Simulation summary

At the SevenNet-0 (machine-learned potential) level, Ni4PtSi10 (space group R-3m) (remark: without LO-TO splitting) shows a highest-frequency Γ mode without LO–TO splitting of 358 1/cm.

At the GW (G0W0@PBE) level, sphalerite-type cadmium selenide (ε_biax = +1.5% in the (111) plane) shows a calculated electronic band gap of 1.13 eV. In the lab, unstrained CdSe (zincblende, F-43m) shows a band gap of 1.7 eV (300 K).